amorphous In-Ga mixed oxide with a molar In-to-Ga ratio of 3:1, In atom (with a share of the trapped electrons; neighbours O at 2.15, 2.23 and 2.44 Å; H at 1.99 Å; nearest metal In at 2.95 Å; 1.55 Å from the defect) at an O vacancy with one H 2.6 Å away (charge -1; as H on metal; the missing O was bonded to 3 In; the metals nearest to the vacant site are In at 1.6 Å, In at 2.2 Å, In at 2.5 Å, In at 2.8 Å and Ga at 3.0 Å) | r2SCAN (remark: a learned potential made the glass; it may ionize in a larger cell; metals trap two of the electrons, and in HSE06 such forms are almost never as stable as charge +1) | gain of s electrons in the atom's sphere (relative to the same atom without the defect) 0.18
amorphous In-Ga mixed oxide with a molar In-to-Ga ratio of 1:1, In atom (with a share of the trapped electrons; neighbours O at 2.11, 2.12, 2.25 and 2.26 Å; nearest metal Ga at 2.67 Å; 3.15 Å from the defect) at interstitial H (charge -1; as a hydroxyl; nearest metals Ga at 2.3 Å, Ga at 2.5 Å, In at 2.5 Å, In at 3.2 Å and In at 3.2 Å) | r2SCAN (remark: a learned potential made the glass; metals trap two of the electrons, and in HSE06 such forms are almost never as stable as charge +1; includes a lasting rearrangement of the glass) | gain of s electrons in the atom's sphere (relative to the same atom without the defect) 0.10
amorphous InGaZnO₄ with a low mass density of 5.24 g cm⁻³, In atom (with a share of the trapped electrons; neighbours O at 2.07, 2.18, 2.20, 2.37 and 2.37 Å; nearest metal In at 2.83 Å; 2.79 Å from the defect) at interstitial H (charge -1; as a hydroxyl; nearest metals Zn at 2.5 Å, Zn at 2.6 Å, In at 2.8 Å, Ga at 2.9 Å and Zn at 3.1 Å) | r2SCAN (remark: a learned potential made the glass; the structure isn't a minimum in HSE06; metals trap two of the electrons, and in HSE06 such forms are almost never as stable as charge +1) | gain of s electrons in the atom's sphere (relative to the same atom without the defect) 0.05
amorphous phase of In-Ga-Zn-O with 4:2:3 cation stoichiometry, Zn atom (with a share of the trapped electrons; neighbours O at 1.86, 2.00 and 2.21 Å; nearest metal In at 2.60 Å; 1.64 Å from the defect) at an O vacancy with one H 3.7 Å away (charge -1; as H on metal; the missing O was bonded to 1 In, 1 Ga and 2 Zn; the metals nearest to the vacant site are Zn at 1.6 Å, In at 2.0 Å, In at 2.2 Å, Zn at 2.3 Å and Ga at 3.0 Å) | r2SCAN (remark: a learned potential made the glass; it may ionize in a larger cell; metals trap two of the electrons, and in HSE06 such forms are almost never as stable as charge +1) | gain of s electrons in the atom's sphere (relative to the same atom without the defect) 0.07
amorphous In-Ga mixed oxide with a molar In-to-Ga ratio of 2:1, In atom (with a share of the trapped electrons; neighbours O at 2.19, 2.22, 2.28 and 2.42 Å; nearest metal Ga at 2.94 Å; 1.74 Å from the defect) at an O vacancy (charge 0; the missing O was bonded to 3 In; nearest metals In at 1.7 Å, In at 2.0 Å, In at 2.2 Å, In at 3.2 Å and In at 3.3 Å) | r2SCAN (remark: a learned potential made the glass) | gain of s electrons in the atom's sphere (relative to the same atom without the defect) 0.15
amorphous In-Ga oxide (In:Ga = 1:5), Ga atom (with a share of the trapped electrons; neighbours O at 1.90, 1.90 and 1.91 Å; nearest metal In at 2.65 Å; 1.7 Å from the defect) at an O vacancy holding one H (charge -1; as H on metal; the missing O was bonded to 1 In and 2 Ga; nearest metals Ga at 1.7 Å, In at 1.8 Å, Ga at 2.2 Å, Ga at 3.2 Å and Ga at 3.3 Å) | r2SCAN (remark: a learned potential made the glass; metals trap two of the electrons, and in HSE06 such forms are almost never as stable as charge +1) | gain of s electrons in the atom's sphere (relative to the same atom without the defect) 0.09
amorphous In-Zn mixed oxide with a molar In-to-Zn ratio of 1:2, In atom (with a share of the trapped electrons; neighbours O at 2.19, 2.20, 2.21, 2.26 and 2.28 Å; nearest metal Zn at 2.82 Å; 6.67 Å from the defect) at interstitial H (charge -1; as a hydroxyl; nearest metals Zn at 2.7 Å, In at 2.7 Å, Zn at 2.8 Å, Zn at 3.1 Å and Zn at 3.1 Å) | r2SCAN (remark: a learned potential made the glass; it may ionize in a larger cell; metals trap two of the electrons, and in HSE06 such forms are almost never as stable as charge +1; includes a lasting rearrangement of the glass) | gain of s electrons in the atom's sphere (relative to the same atom without the defect) 0.10
amorphous Ga-Zn mixed oxide with a molar Ga-to-Zn ratio of 5:1, Ga atom (with a share of the trapped electrons; neighbours O at 1.90, 1.91 and 1.97 Å; nearest metal Zn at 2.46 Å; 2.39 Å from the defect) at interstitial H (charge -1; as a hydroxyl; nearest metals Ga at 2.4 Å, Ga at 2.5 Å, Zn at 2.8 Å, Ga at 2.9 Å and Ga at 3.0 Å) | r2SCAN (remark: a learned potential made the glass; metals trap two of the electrons; includes a lasting rearrangement of the glass) | gain of s electrons in the atom's sphere (relative to the same atom without the defect) 0.17
amorphous In-Zn oxide (In:Zn = 1:1), In atom (with a share of the trapped electrons; neighbours O at 2.10, 2.16, 2.24 and 2.61 Å; H at 2.42 Å; nearest metal Zn at 2.63 Å; 1.6 Å from the defect) at an O vacancy with one H 2.0 Å away (charge -1; as H on metal; the missing O was bonded to 1 In and 3 Zn; the metals nearest to the vacant site are In at 1.6 Å, Zn at 1.9 Å, Zn at 2.1 Å, Zn at 2.6 Å and Zn at 3.3 Å) | r2SCAN (remark: a learned potential made the glass; it may ionize in a larger cell; metals trap two of the electrons, and in HSE06 such forms are almost never as stable as charge +1) | gain of s electrons in the atom's sphere (relative to the same atom without the defect) 0.12
amorphous phase of In-Ga-Zn-O with 3:2:1 cation stoichiometry, In atom (with a share of the trapped electrons; neighbours O at 2.10, 2.20, 2.27, 2.40 and 2.53 Å; nearest metal In at 3.00 Å; 1.9 Å from the defect) at an O vacancy (charge 0; the missing O was bonded to 3 In and 1 Ga; nearest metals In at 1.9 Å, In at 2.1 Å, In at 2.4 Å, Ga at 2.4 Å and Ga at 3.7 Å) | r2SCAN (remark: a learned potential made the glass; it may ionize in a larger cell) | gain of s electrons in the atom's sphere (relative to the same atom without the defect) 0.14
amorphous phase of In-Ga-Zn-O with 1:4:1 cation stoichiometry, In atom (with a share of the trapped electrons; neighbours O at 2.08, 2.12, 2.18, 2.54 and 2.60 Å; nearest metal Ga at 3.01 Å; 1.94 Å from the defect) at an O vacancy (charge 0; the missing O was bonded to 1 In and 2 Ga; nearest metals Ga at 1.3 Å, In at 1.9 Å, Ga at 2.0 Å, Zn at 3.3 Å and Ga at 3.4 Å) | r2SCAN (remark: a learned potential made the glass) | gain of s electrons in the atom's sphere (relative to the same atom without the defect) 0.05
amorphous Ga₂O₃, Ga atom (with a share of the trapped electrons; neighbours O at 1.85, 1.90 and 1.93 Å; nearest metal Ga at 2.47 Å; 3.62 Å from the defect) at interstitial H (charge -1; as a hydroxyl; nearest metals Ga at 2.4 Å, Ga at 2.4 Å, Ga at 2.6 Å, Ga at 2.6 Å and Ga at 2.6 Å) | r2SCAN (remark: a learned potential made the glass; metals trap two of the electrons; includes a lasting rearrangement of the glass) | gain of s electrons in the atom's sphere (relative to the same atom without the defect) 0.09